Computed values

At the r2SCAN ΔSCF on r2SCAN+rVV10 geometries level, a Cl atom (bonded to B; accepting an H bond from O; one of 3 alike) of intact adsorbed BCl3 on amorphous SiO2 with 4.1 OH groups/nm² (coverage 0.69 per nm²) (remark: its lab check passed, but had no case like this; one small patch, and a learned potential made the glass; the surface is metastable, as it has a lower form) shows a core-level Cl 2p3/2 binding energy (from the vacuum level of the adsorbate-free surface, calibrated to one measured line) of 205.13 eV.
According to DD-PBE0 on HSE06 geometries, F on C's site next to a vacancy of Si in 4H-SiC (P63mc) (4H polytype, charge +1, spin 1, on the hexagonal site of Si and the quasi-cubic site of C, about Cs symmetry, nucleus: C with 4 Si at 1.88 to 1.90 Å, 2.98 Å from the atom with the most spin, mean of 4 alike) has an isotropic ¹³C hyperfine coupling a of 6.37 MHz, an axial ¹³C hyperfine coupling b (A∥ = a + 2b) of 1.64 MHz and a net spin on the atom (in its Voronoi cell) of 0.030 electrons.
According to LAK, Y3Tl5 (Cmcm) (r2SCAN structure, axes b < a < c) has a product ρλ of resistivity and mean free path (constant mean free path, along a) of 23.0 ×10⁻¹⁶ Ω m², a product ρλ of resistivity and mean free path (constant mean free path, along b) of 25.0 ×10⁻¹⁶ Ω m², a product ρλ of resistivity and mean free path (constant mean free path, along c) of 22.7 ×10⁻¹⁶ Ω m² and a product ρλ of resistivity and mean free path (constant mean free path, from the conductivity's mean over directions) of 23.5 ×10⁻¹⁶ Ω m².
At the ωB97M(2)//PBE0-D3(BJ) level, the gas-phase reaction Mg(nPr)Cl → MgCl + nPr (remark: not checked against measurements) shows a bond dissociation enthalpy at 298 K of 237.8 kJ/mol.